DFT results

* β-silicon nitride in P6_3/m, (B_Si–P_Si) defect complex, charge +1, spin 1/2, about C1 symmetry, nucleus: N with 3 Si at 1.74 to 1.75 Å, 2.77 Å from the atom with the most spin: r²SCAN on HSE06 geometries e²Qq/h (¹⁴N) -1.32 MHz, atomic spin population (Voronoi partitioning) 0.110 electrons
* wurtzite aluminum nitride in P6_3mc, (C_N–V_N) defect complex, charge -1, spin 1/2, about Cs symmetry, nucleus: N with 4 Al at 1.86 to 1.91 Å, 1.9 Å from the atom with the most spin, mean of 2 alike: PBEsol on HSE06 geometries (remark: the sign means little, as η is near 1) e²Qq/h (¹⁴N) 0.29 MHz
* wurtzite gallium nitride, Fe_Ga defect, charge 0, spin 5/2, about C3v symmetry, nucleus: N with 3 Ga at 1.95 Å and 1 Fe at 1.97 Å, 1.97 Å from the atom with the most spin: r²SCAN on HSE06 geometries e²Qq/h (¹⁴N) -0.74 MHz, atomic spin population (Voronoi partitioning) 0.184 electrons
* h-boron nitride in P6_3/mmc, V_N defect, at the measured lattice, charge 0, spin 1/2, about Cs symmetry, nucleus: N with 3 B at 1.44 to 1.48 Å, 2.81 Å from the atom with the most spin, mean of 2 alike: r²SCAN on HSE06 geometries e²Qq/h (¹⁴N) 0.87 MHz, atomic spin population (Voronoi partitioning) 0.002 electrons
* disilicon dinitride oxide in Cmc2_1, Ge_Si defect, charge -1, spin 1/2, about C1 symmetry, nucleus: N with 2 Si at 1.69 to 1.70 Å and 1 Ge at 1.89 Å, 1.89 Å from the atom with the most spin: r²SCAN on HSE06 geometries (remark: this charge is never the stable one) e²Qq/h (¹⁴N) -2.29 MHz, atomic spin population (Voronoi partitioning) 0.046 electrons